Calculated properties

DFT-r2SCAN run on tetragonal Sr2Pd3CuZn4 [P-4m2] finished: D(E) averaged from about 0.4 eV below to about 0.4 eV above EF = 0.351 states/eV per atom
DFT-HSE06 run on Ba2CuO3 [Immm], Zr substituting for Ba, 1 in 10 finished: D(E) averaged from about 0.4 eV below to about 0.4 eV above EF = 0.103 states/eV per atom
DFT-r2SCAN run on tetragonal Ba2Zn4Ga3Si [P-4m2], V_Ga× (4-fold site), 30-atom supercell finished: avg. 1NN radial relaxation around the defect (+ outward, − inward) = 0.077 Å, maximum host-atom displacement Δr_max = 0.283 Å
DFT-r2SCAN run on monoclinic Ga5PAs2Sb2(010) [Cm], 6.1 Å thin film finished: IP = 5.15 eV